At the r2SCAN level, Sr3Al2N4 (C2/c) shows a strongest infrared line wavenumber of 500 cm-1, an absolute infrared intensity of the most intense band of 1374 km/mol, a sum of IR intensities of 9147 km/mol and a highest polar LO phonon frequency of 741 cm-1. According to r2SCAN, LaTmO3 (Pnma) has a √⟨u²⟩ per Cartesian component for La at 298 K of 0.078 angstrom, a √⟨u²⟩ per Cartesian component for Tm at 298 K of 0.063 angstrom and a √⟨u²⟩ per Cartesian component for O at 298 K of 0.095 angstrom. At the r2SCAN level, Ba2Ge (Pnma) (remark: may be too low, without LO-TO splitting) shows a phonon cutoff frequency of 145 cm-1. According to PBEsol, MnZrP (#62) has a room-temperature resistivity of 86 μΩ-cm.